Computed values

Mg<sub>2</sub>CdHg<sub>2</sub>Te<sub>5</sub> (C2)
functional: PET-OMAD-S (machine-learned potential)
energy per atom referenced to the C222 atomic arrangement: -0.243 meV/atom

ordered CaAl<sub>1.5</sub>Ga<sub>2.5</sub> (Amm2)
functional: HSE06 hybrid DFT
remark: doubtful: it includes the strain energy of another functional's geometry
energy per atom referenced to the C222 atomic arrangement: 58.11 meV/atom